- non-crystalline Ga-Zn oxide of metal composition Ga:Zn = 2:1, defect-free quenched configuration #6: r2SCAN ΔSCF (remark: such values missed their lab check; a learned potential made the glass) change in the mean binding-energy difference O 1s less Ga 2p (relative to crystalline β-Ga2O3) -0.12 eV, change in the mean binding-energy difference O 1s less Zn 2p (relative to crystalline ZnO) 0.00 eV